Simulation summary

formula	system	theory	remark	thermochemical threshold energy at 0 K [eV]
the gas-phase dissociative electron attachment e⁻ + TiCl(OMe) → TiCl⁻ + OCH3	-	CCSD(T)//ωB97X-D3(BJ)	not checked against measurements	3.82
gas-phase dissociative electron attachment e⁻ + TeMeBr → TeBr⁻ + CH3	-	B2GP-PLYP-D3(BJ)//ωB97X-D3(BJ)	not checked against measurements	-0.15
the gas-phase dissociative electron attachment e⁻ + PH(OH) → P(OH) + H⁻	-	r2SCAN-D4//ωB97X-D3(BJ)	not checked against measurements	2.38
gas-phase dissociative ionization e⁻ + ZnCl(OtBu) → ZnCl + OtBu⁺ (rearranged) + 2 e⁻	-	B2GP-PLYP-D3(BJ)//ωB97X-D3(BJ)	not checked against measurements	9.51
gas-phase dissociative electron attachment e⁻ + InMe2(NMe2) → InMe2⁻ + NMe2	-	CCSD(T)//ωB97X-D3(BJ)	not checked against measurements	1.48
gas-phase dissociative ionization e⁻ + InCl(OMe) → In(OMe)⁺ + Cl + 2 e⁻	-	CCSD(T)//ωB97X-D3(BJ)	not checked against measurements	10.30
gas-phase dissociative electron attachment e⁻ + RuCpCl(CO) → RuCl(CO)⁻ + Cp	-	ωB97M-V//ωB97X-D3(BJ)	not checked against measurements	1.61
gas-phase dissociative electron attachment e⁻ + Pt(MeCp)Me3 → Pt(MeCp)Me2⁻ + CH3	-	B2GP-PLYP-D3(BJ)//ωB97X-D3(BJ)	not checked against measurements	0.67
I-loss channel forming IrI2⁻ in DEA to gaseous IrI3	-	PBE0-D3(BJ)//ωB97X-D3(BJ)	not checked against measurements; includes a large, rough spin-orbit shift; a ground state's spin is unsure	-1.69
gas-phase dissociative electron attachment e⁻ + HiPr-amd → CH3CHNC(CH3)NHCH(CH3)2⁻ + CH3	parent molecule: N,N'-diisopropylacetamidine	ωB97M-V//ωB97X-D3(BJ)	not checked against measurements	3.18
gas-phase ion-pair formation e⁻ + ZnEtPh → ZnEt⁺ + Ph⁻ + e⁻	-	B2GP-PLYP-D3(BJ)//ωB97X-D3(BJ)	not checked against measurements	9.39
the gas-phase dissociative ionization e⁻ + ZrCpMe3 → ZrMe3⁺ + Cp + 2 e⁻	-	ωB97M-V//ωB97X-D3(BJ)	not checked against measurements	10.78
gas-phase dissociative ionization e⁻ + BEt2Cl → BEtCl⁺ + C2H5 + 2 e⁻	-	CCSD(T)//ωB97X-D3(BJ)	not checked against measurements	10.92
H⁺ fragment ion production via e⁻ + Si2H6 → Si2H5 + H⁺ + 2e⁻ in the gas phase	-	CCSD(T)//ωB97X-D3(BJ)	not checked against measurements	17.37
gas-phase dissociative electron attachment e⁻ + GeMe3(vinyl) → GeMe3⁻ + C2H3	-	B2GP-PLYP-D3(BJ)//ωB97X-D3(BJ)	not checked against measurements	2.64
dissociative attachment of a free electron to an isolated BiS molecule producing Bi and S⁻	-	B2GP-PLYP-D3(BJ)//ωB97X-D3(BJ)	not checked against measurements	1.26
electron-induced dipolar dissociation of gaseous WCl2Br2 into Cl⁻ and WClBr2⁺	-	r2SCAN-D4//ωB97X-D3(BJ)	not checked against measurements; a ground state's spin is unsure	8.36
O⁺ fragment ion production via e⁻ + SnOBr → SnBr + O⁺ + 2e⁻ in the gas phase	-	B2GP-PLYP-D3(BJ)//ωB97X-D3(BJ)	not checked against measurements	16.92
the gas-phase ion-pair formation e⁻ + GeH(OMe)3 → Ge(OMe)3⁺ + H⁻ + e⁻	-	ωB97M-V//ωB97X-D3(BJ)	not checked against measurements	9.78
the gas-phase ion-pair formation e⁻ + ZnEt(SH) → ZnEt⁺ + SH⁻ + e⁻	-	PBE0-D3(BJ)//ωB97X-D3(BJ)	not checked against measurements	8.39
dissociative electron attachment to gas-phase GeF(OH)2 yielding F⁻ and Ge(OH)2	-	r2SCAN-D4//ωB97X-D3(BJ)	not checked against measurements	0.01
gas-phase dissociative electron attachment e⁻ + Se(SiMe3) → Se⁻ + SiMe3	-	ωB97M-V//ωB97X-D3(BJ)	not checked against measurements	1.52
gas-phase dissociative ionization e⁻ + SiMe2(OSiMe3) → SiMe(OSiMe3) + CH3⁺ + 2 e⁻	-	r2SCAN-D4//ωB97X-D3(BJ)	not checked against measurements	12.57
the gas-phase dissociative ionization e⁻ + GaMe2(tBu) → GaMe2⁺ + tBu + 2 e⁻	-	PBE0-D3(BJ)//ωB97X-D3(BJ)	not checked against measurements	8.46